formula	symmetry	system	theory	remark	result	experiment
Ga4Sb3Bi	P-43m	-	DFT-PBE	-	density 5.758 g/cm³; mean distance to the nearest neighbour 2.707 Å; lattice constant a 6.266 Å; shortest distance from Bi to another atom 2.751 Å	-
gold	Fm-3m	-	DFT-PBE	-	density 18.22 g/cm³; mean distance to the nearest neighbour 2.939 Å; lattice constant a 4.156 Å; mean distance from the Au site to its 12 nearest neighbours 2.939 Å	density 19.3 g/cm³ (native gold), a = 4.078 Å (fcc)
bcc iron	Im-3m	-	DFT-PBEsol	doubtful	density 8.430 g/cm³	density 7870 kg/m³, or 7.87 g/cm³ (at STP)
ordered RbBa1.5Sr1.5	R3m	-	DFT-PBE	-	density 2.697 g/cm³; mean distance to the nearest neighbour 4.364 Å; lattice constant a 7.167 Å; lattice constant c 35.12 Å; mean distance from the Rb site to its 8 nearest neighbours 4.389 Å	-
Ca2SbTaO6	I4/m	-	DFT-PBE	-	density 5.696 g/cm³; mean distance to the nearest neighbour 2.119 Å; lattice constant a 5.777 Å; lattice constant c 8.365 Å; mean distance from the Sb site to its 6 nearest neighbours 2.262 Å	-
SnPTe3	P21/c	-	DFT-PBE	-	density 5.451 g/cm³; mean distance to the nearest neighbour 2.568 Å; lattice constant a 7.477 Å; lattice constant b 8.155 Å; lattice constant c 12.98 Å; β of the conventional cell 124.9 °	SnPTe3 (phase not stated): density 6.18 g/cm³
RbNaPtI6	F-43m	-	DFT-PBEsol	-	density 5.267 g/cm³; mean distance to the nearest neighbour 2.939 Å; lattice constant a 11.03 Å; mean distance from the Na site to its 12 nearest neighbours 3.902 Å	-
PdPtGe2	P4mm	Pmm2 starting configuration	DFT-PBEsol	-	density 11.91 g/cm³; mean distance to the nearest neighbour 2.527 Å; lattice constant a 3.498 Å; lattice constant c 5.090 Å; shortest distance from Pt to another atom 2.526 Å	-
Cd3Se2Te	P63mc	-	DFT (r2SCAN)	-	density 5.565 g/cm³; mean distance to the nearest neighbour 2.687 Å; lattice constant a 4.441 Å; lattice constant c 21.76 Å	-
WGeO4	P4/mmm	-	rev-vdW-DF2	-	density 9.016 g/cm³; mean distance to the nearest neighbour 2.108 Å; lattice constant a 3.452 Å; lattice constant c 4.954 Å; mean distance from the W site to its 4 nearest neighbours 2.099 Å	-
In8N7As	Fmm2	-	DFT-PBEsol	-	density 6.777 g/cm³; mean distance to the nearest neighbour 2.186 Å; lattice constant a 7.230 Å; lattice constant b 14.54 Å; lattice constant c 10.18 Å; mean distance from the N site to its 4 nearest neighbours 2.180 Å	-
R8 Si	R-3	-	DFT-PBEsol	-	density 2.629 g/cm³; mean distance to the nearest neighbour 2.359 Å; lattice constant a 9.366 Å; lattice constant c 5.604 Å; shortest distance from Si to another atom 2.359 Å	Si (Fd-3m): density 2.33 g/cm³ (bulk)
Sr2SnRuO6	I4/m	-	DFT-PBEsol	-	density 6.451 g/cm³; mean distance to the nearest neighbour 2.106 Å; lattice constant a 5.582 Å; lattice constant c 8.112 Å; mean distance from the Sn site to its 6 nearest neighbours 2.058 Å	-
titanium monosilicide	Fm-3m	-	DFT-PBEsol	-	density 3.948 g/cm³; mean distance to the nearest neighbour 2.518 Å; lattice constant a 5.037 Å; mean distance from the Si site to its 6 nearest neighbours 2.518 Å	TiSi (FeB type, Pnma): density 4.34 g/cm³
Nb4TiC2N3	P-6m2	-	DFT-PBE	-	density 7.312 g/cm³; mean distance to the nearest neighbour 2.215 Å; lattice constant a 2.994 Å; lattice constant c 14.20 Å; mean distance from the Ti site to its 6 nearest neighbours 2.231 Å	-
IrVO3	R3c	-	DFT-PBE	not the ground state	density 9.058 g/cm³; mean distance to the nearest neighbour 2.013 Å; lattice constant a 5.158 Å; lattice constant c 13.90 Å; mean distance from the Ir site to its 6 nearest neighbours 2.085 Å	-